Calculated properties

HSE run on HfZrO4 (Pc, no. 7), H_{i}-V_{O} complex, O position, neighbour shell 1 Hf + 2 Zr averaging 2.11 Å, spin moment 1 μB at q = -2, 0 μB at q = -3 (remark: such values missed their lab check) finished: relaxation energy in charge state -2, from the equilibrium geometry of charge state -3 = 1.03 eV, Huang–Rhys factor S for relaxation in charge state -2 from the geometry of charge state -3 = 38, ħω_eff, charge state q = -2, along the -2/-3 configuration coordinate = 22 meV, relaxation energy in charge state -3, from the equilibrium geometry of charge state -2 = 0.79 eV, Huang–Rhys factor S for relaxation in charge state -3 from the geometry of charge state -2 = 28, ħω_eff, charge state q = -3, along the -2/-3 configuration coordinate = 20 meV
r²SCAN with HSE06 band edges run on diamond cubic Si, Sr_{Si} center (remark: not converged with the cell's size; a charge may not be stable; unreliable, as a larger cell changes the relaxation energy greatly) finished: reorganisation energy λ for hole capture by a centre of charge 0 = 0.06 eV
HISS run on hexagonal La2O3, Co_{La} center, N↑ − N↓ equivalent to 3 μB at q = -1 and 2 μB at q = -2, higher-lying local minimum at q = -2 (remark: it has rearranged away from the named sites; such values missed their lab check) finished: relaxation energy in charge state -1, from the equilibrium geometry of charge state -2 = 1.79 eV
r²SCAN run on monoclinic ZrO2, C_{O} center, O site, CN = 3 (Zr), d_avg = 2.09 Å, M = 0 μB (q = +6), 1 μB (q = +5) (remark: it has rearranged away from the named sites; one charge is never the lowest (negative U); an unsure charge correction; such values missed their lab check) finished: relaxation energy in charge state +6, from the equilibrium geometry of charge state +5 = 1.99 eV, Huang–Rhys factor S for relaxation in charge state +6 from the geometry of charge state +5 = 39, ħω_eff, charge state q = +6, along the +6/+5 configuration coordinate = 48 meV, ħω_eff, charge state q = +5, along the +6/+5 configuration coordinate = 50 meV